First-principles data

crystal, symmetry, system, theory, remark, result
orthorhombic ordered Ga₀.₅Al₀.₅N(100) surface, Pca2₁, 10.9 Å film, LDA, -, ionization energy 5.9 eV
monoclinic ScAlGe, C2/m, -, PET-OMAD-S (machine-learned potential), without LO-TO splitting, top zone-centre optical mode 320 cm^-1
cubic NbVW₂, F4̄3m, "neutral vacant vanadium site, 32-atom cell, from the pure elements", PET-MAD-S 1.6 (machine-learned potential), -, E_form 2.9 eV
θ-Al2Cu, I4/mcm, -, LDA, -, D(E) averaged from about 0.4 eV below to about 0.4 eV above E_F 0.336 states/eV per atom
Sr2Ir3AgSn4, P-4m2, -, HSE, -, D(E) averaged from about 0.4 eV below to about 0.4 eV above E_F 0.501 states/eV per atom
tetragonal Ba₂AuCu₃As₄, P4̄m2, "neutral Au-on-Cu antisite defect (4-fold site), 40-atom cell, from the pure elements", SevenNet-l3i5 (machine-learned potential), -, E_form 0.0 eV
monoclinic CoRh₂Pd₁₂, C2/m, -, GGA-PBEsol, doubtful: it relaxed to a cell whose proportions differ from the given one's by over 8%, total magnetic moment per atom 0.4 μB/atom
hexagonal Ni₆CuIn₅, P6̄m2, -, HSE, -, D(E) averaged from about 0.4 eV below to about 0.4 eV above E_F 0.314 states/eV per atom